Calculated properties

Crystal	System	Theory	Remark	Result
non-crystalline SiO2 with 4.1 surface OH groups per square nanometer	reaction OH* + BuPO3H2 → O2P(OH)Bu* + H2O (BuPO3H2 = butylphosphonic acid), A = 1.45 nm² per cell	r²SCAN+rVV10	this method missed its lab check on barriers; one patch of a glass that a learned potential made; the slab has a lower form	barrier height measured from the adsorbed state 0.97 eV; ETS relative to the separated reactants -0.66 eV
Si(001)-(2×1):H surface, apart from the reacting sites	reaction C2H4(g) → C2H4* (addition to dangling bonds; one C atom bonds to each site) at the two atoms of one dimer (bare Si and bare Si), A = 2.36 nm² per surface cell	RPBE//r²SCAN+rVV10	r2SCAN+rVV10 missed its lab check on barriers	ΔE‡ (from the adsorbed state) 0.04 eV; ETS relative to separated reactants -0.04 eV; ΔE‡_rev 1.67 eV